Ta at the metal/ceramic-type coincidence boundary joining Ir(111) to the Si-terminated (111) face of 3C-SiC, interfacial solute density of one atom per 0.77 nm², 4:3 surface cells in coincidence at 30°, SiC side strained by 1.9% and 1.9% by DFT (r2SCAN) (remark: not checked against measurements; an idealized interface, with no sites tried inside the SiC; the conductor would break within itself first) → E_seg^FS, solute from a bulk substitutional site in Ir to the Ir fracture surface (negative = binding) -0.47 eV
Sn at the Σ7 (321)[-111] symmetric tilt grain boundary in fcc Ir, one solute atom per 0.83 nm² by DFT (r2SCAN) (remark: not checked against measurements) → E(solute at its as-cleaved free-surface site) − E(solute on a substitutional site in bulk Ir) -2.47 eV
Al at the coincidence boundary between Ir (111) and TiN (001), interfacial solute density of one atom per 1.02 nm², 16:11 surface cells in coincidence at 4.3°, TiN side strained by 3.6% and 0.3% by DFT (r2SCAN) (remark: not checked against measurements; an idealized interface, with no sites tried inside the TiN) → E_seg^FS, solute from a bulk substitutional site in Ir to the Ir fracture surface (negative = binding) -0.46 eV
W at the coincidence interface of Ir(111) with bcc Ta(110), one solute atom per 0.77 nm², matched at 6:5 surface cells, rotated by 19.5°, Ta strained by 0.8% and -1.3% by DFT (r2SCAN) (remark: not checked against measurements; an idealized interface, with no sites tried inside the Ta; the conductor would break within itself first) → free-surface segregation energy E_seg (substitutional site in bulk Ir → Ta fracture surface, negative if bound) 3.13 eV